## IrAsF6 (R-3)
PBEsol results
remark: without LO-TO splitting
highest optical phonon frequency at Γ: 550 cm-1

## PbCu2BeTe4 (No. 82)
PET-MAD-S 1.6 (machine-learned potential) results
remark: without LO-TO splitting
highest optical phonon frequency at Γ: 407 cm-1

## Ir8Si (No. 139)
PBEsol results
remark: without LO-TO splitting
highest optical phonon frequency at Γ: 238 cm-1

## Zr4B2SbS (No. 187)
PBEsol results
remark: without LO-TO splitting
highest optical phonon frequency at Γ: 550 cm-1

## VRb3CO8 (No. 8)
PET-MAD-S 1.6 (machine-learned potential) results
remark: without LO-TO splitting
highest optical phonon frequency at Γ: 1555 cm-1

## GdSiO (R-3m)
MACE-MPA-0 (machine-learned potential) results
remark: without LO-TO splitting
highest optical phonon frequency at Γ: 418 cm-1

## Ga2InB2Sb5 (No. 160)
MACE-MPA-0 (machine-learned potential) results
remark: without LO-TO splitting
highest optical phonon frequency at Γ: 472 cm-1

## Ga5Al3Ca2 (No. 38)
PET-OMAD-S (machine-learned potential) results
remark: without LO-TO splitting
highest optical phonon frequency at Γ: 381 cm-1

## PbTa5C3Ge3 (P3m1)
PET-MAD-S 1.6 (machine-learned potential) results
remark: without LO-TO splitting
highest optical phonon frequency at Γ: 662 cm-1

## Mn2Pu (No. 194)
PBEsol results
remark: doubtful; without LO-TO splitting
highest optical phonon frequency at Γ: 313 cm-1

## NbSc2NaO6 (No. 146)
MACE-MPA-0 (machine-learned potential) results
remark: without LO-TO splitting
highest optical phonon frequency at Γ: 679 cm-1

## Rh3Pu (No. 221)
HSE06 results
remark: without LO-TO splitting
highest optical phonon frequency at Γ: 200 cm-1